DFT results

A statistically disordered mixed crystal of Zn₀.₃₇₅Mg₀.₆₂₅TiO₃ [R3̄, No. 148] was studied in HSE, where its theoretical bandgap equals 4.95 eV. Within HSE, a statistically disordered mixed crystal of Cu₂Hg₀.₂₅Fe₀.₇₅SiS₄ [Pmn2₁, No. 31] is found to have a theoretical bandgap of 2.41 eV. A statistically disordered mixed crystal of SrSi₀.₂₅Ge₀.₇₅O₃ [C2/c, No. 15] was studied in HSE, where its theoretical bandgap equals 5.40 eV. Within HSE, a random alloy of MoSe1.485Te0.515 [R3m] is found to have a theoretical bandgap of 1.39 eV. A random alloy of Cu2CdSnTe2S2 [I-42m] was studied in HSE, where its theoretical bandgap equals 0.77 eV. Within HSE, a statistically disordered mixed crystal of Al₀.₈₆₇Rh₀.₁₃₃P [F4̄3m, No. 216] is found to have a theoretical bandgap of 0.22 eV. Within HSE, a random alloy of Cu2Zn0.25Mn0.75SiS4 [Pmn21] is found to have a theoretical bandgap of 2.80 eV. Within r²SCAN+rVV10, Sr₂RuGa [R3m, No. 160] is found to have a theoretical bandgap of 0.00 eV.